Task: estimate the hybrid DFT (HSE06) result for Ti5Re2Mo intermetallic (space group Pmm2, No. 25).
Answer: volume per atom 15.9 Å³ per atom

Q: What does DFT (r2SCAN) give for Mo8Rh4Al3Ni intermetallic (space group I4/mmm, No. 139)?
A: The volume per atom is 14.6 Å³ per atom.